First-principles data

MACE-MPA-0 (machine-learned potential) run on Y3Cu3AlIn2 (space group Ama2) finished: polycrystalline shear wave velocity = 2.492 km s⁻¹, elastic Debye temperature θ_D = 301.2 K
PET-OMat-S (machine-learned potential) run on ZnInGaSe3Te (space group P1), P1 order with 67% unlike pairs finished: polycrystalline shear wave velocity = 1.894 km s⁻¹, elastic Debye temperature θ_D = 204.5 K
N12 run on VCu3 (space group Fm-3m) finished: polycrystalline shear wave velocity = 2.656 km s⁻¹, elastic Debye temperature θ_D = 387.4 K
SevenNet-l3i5 (machine-learned potential) run on MgCdZnSe2S (space group P1), P1 order with 56% unlike pairs finished: polycrystalline shear wave velocity = 1.983 km s⁻¹, elastic Debye temperature θ_D = 225.6 K
DFT (PBEsol) run on Bi2ScS4Cl (space group C2/m) finished: polycrystalline shear wave velocity = 2.336 km s⁻¹, elastic Debye temperature θ_D = 274.6 K
PET-OMat-S (machine-learned potential) run on AuAgSn4 (space group Fd-3m) finished: polycrystalline shear wave velocity = 0.733 km s⁻¹, elastic Debye temperature θ_D = 83.94 K
DFT (PBEsol) run on La2ScAlO6 (space group C2/m) finished: polycrystalline shear wave velocity = 3.728 km s⁻¹, elastic Debye temperature θ_D = 542.6 K
DFT (r2SCAN) run on Hf2SiGeO8 (space group Cmmm) finished: polycrystalline shear wave velocity = 4.190 km s⁻¹, elastic Debye temperature θ_D = 634.8 K
SevenNet-l3i5 (machine-learned potential) run on ordered Ba0.5Sr0.25Ca0.25Se0.75S0.25 (space group C2/m), C2/m order with 50% unlike pairs finished: polycrystalline shear wave velocity = 2.155 km s⁻¹, elastic Debye temperature θ_D = 224.9 K
DFT (PBEsol) run on Ni5AuIn2 (space group I4/mmm), on the lattice of CoNi5In2 finished: polycrystalline shear wave velocity = 2.623 km s⁻¹, elastic Debye temperature θ_D = 377.9 K
PET-OMat-S (machine-learned potential) run on ordered MgS0.25Se0.5Te0.25 (space group Ama2) finished: polycrystalline shear wave velocity = 2.166 km s⁻¹, elastic Debye temperature θ_D = 239.7 K
DFT (PBEsol) run on KTlGe2H6 (space group Pm) finished: polycrystalline shear wave velocity = 1.200 km s⁻¹, elastic Debye temperature θ_D = 158.8 K
DFT (PBEsol) run on YAgAl (space group Pnma) finished: polycrystalline shear wave velocity = 2.706 km s⁻¹, elastic Debye temperature θ_D = 326.4 K
DFT (r2SCAN) run on SrAsP2 (space group P-1) finished: polycrystalline shear wave velocity = 2.655 km s⁻¹, elastic Debye temperature θ_D = 305.8 K
DFT-LDA run on MnCoNbSi2 (space group I-4m2) (remark: not the ground state; doubtful) finished: polycrystalline shear wave velocity = 3.260 km s⁻¹, elastic Debye temperature θ_D = 469.2 K
DFT (PBEsol) run on Ti2NiAl3 (space group R-3m), on the lattice of Hf2NiAl3 finished: polycrystalline shear wave velocity = 4.344 km s⁻¹, elastic Debye temperature θ_D = 566.1 K
DFT (r2SCAN) run on ordered In0.8Al0.2As0.4Sb0.6 (space group Imm2) finished: polycrystalline shear wave velocity = 2.228 km s⁻¹, elastic Debye temperature θ_D = 234.8 K
MACE-MPA-0 (machine-learned potential) run on silver aluminum telluride (space group Amm2) finished: polycrystalline shear wave velocity = 1.319 km s⁻¹, elastic Debye temperature θ_D = 139.4 K
MACE-MPA-0 (machine-learned potential) run on Ag3BiO4 (space group Aem2) (remark: doubtful) finished: polycrystalline shear wave velocity = 1.320 km s⁻¹, elastic Debye temperature θ_D = 178.2 K
DFT (PBEsol) run on BeCd2SSe2 (space group Cm) finished: polycrystalline shear wave velocity = 2.142 km s⁻¹, elastic Debye temperature θ_D = 252.6 K
DFT (PBEsol) run on strontium pyrotantalate (space group C2/m) finished: polycrystalline shear wave velocity = 2.145 km s⁻¹, elastic Debye temperature θ_D = 276.2 K
DFT (r2SCAN) run on CrRh6Pt (space group P4/mmm) finished: polycrystalline shear wave velocity = 3.354 km s⁻¹, elastic Debye temperature θ_D = 462.1 K
DFT (r2SCAN) run on AuGaSTe (space group Cc) finished: polycrystalline shear wave velocity = 1.468 km s⁻¹, elastic Debye temperature θ_D = 163.7 K
PET-OMat-S (machine-learned potential) run on VNi3Se4 (space group Imm2) finished: polycrystalline shear wave velocity = 1.521 km s⁻¹, elastic Debye temperature θ_D = 189.0 K